| Formula | Space group | System | Method | Remark | Result | observed |
|---|---|---|---|---|---|---|
| AlAu4(001) slab | P213 | 13.8 Å film | PBEsol | - | surface energy 1.24 J/m² | - |
| SeTe(100) slab | P212121 | 9.5 Å film | TASK | - | calculated band gap 0.57 eV | bulk Se0.5Te0.5 (alloy, P3121): optical gap 0.75 eV (approximate, nominal composition, optical absorption) |
| HfMnSb2(10-10) slab | P-3m1 | 3.4 Å film | BLYP | - | density of states within about 0.2 eV of the Fermi level 0.733 states/eV per atom; spin polarisation near the Fermi level -3.40 %; largest spin moment on one atom 3.602 μB | - |
| AuCu7Sn8 | P-3m1 | - | r2SCAN | - | lattice constant a 4.169 Å; lattice constant c 20.30 Å | - |
| MgHg3O2S2 | C2 | - | HSE06 | - | volume 20.1 Å³ per atom | - |
| α-quartz germanium(IV) oxide | P3121 | Ni-for-Ge substitution (Ni_Ge), 1 in 9 | PBEsol | - | calculated widest gap near the Fermi level 1.186 eV; calculated gap between filled and empty levels 0.224 eV | undoped GeO2 (hexagonal, quartz type, P3121): band gap 6.6 eV |
| Ga3NiSc3Si2 | P31m | neutral Si vacancy (V_Si), 27-atom cell, from the pure elements | LDA | doubtful: it includes the strain energy of another functional's geometry | formation energy 1.57 eV | - |
| RaBiO2I | C2/c | N substituting for O, 1 in 12 | r2SCAN | - | net spin moment of the cell 1 μB; largest spin moment on one atom 0.743 μB | - |
| CsTiSeS2 | P-1 | (110) surface, 13.7 Å film | r2SCAN | - | electron affinity 3.61 eV | - |
| D022 Ni3W | - | - | PBEsol+DMFT | - | largest lasting moment of a d shell in the paramagnet 0.056 μB; largest instantaneous moment of a d shell 1.052 μB; mass enhancement of the quasiparticles 1.172 | - |
| Ru2Al3 | I4/mmm | As substituting for Al (next to 9 Al and 5 Ru), 1 in 27 | HSE06 | - | density of states within about 0.4 eV of the Fermi level 0.194 states/eV per atom | - |
| C2Ge3 | Imm2 | - | GFN1-xTB (tight binding) | - | volume 14.5 Å³ per atom | - |
| BaIn6Pt4 | P-6m2 | Ga-for-In substitution (Ga_In) (12-fold site), 1 in 18 | r2SCAN | - | density of states within about 0.4 eV of the Fermi level 0.336 states/eV per atom | - |
| InPtZr(110) slab | F-43m | 11.2 Å film | HSE06 | - | calculated band gap 0.00 eV | - |
| Y2ZrIr3 | P63/mmc | (10-10) surface, 14.6 Å film | LDA | doubtful: it includes the strain energy of another functional's geometry | surface energy 2.29 J/m² | - |
| Ca4GeS5 | - | (100) film, about 9 Å thick (on the ordered crystal's own axes), with Zn for the outermost Ca | HSE06 | - | electron affinity 2.82 eV | - |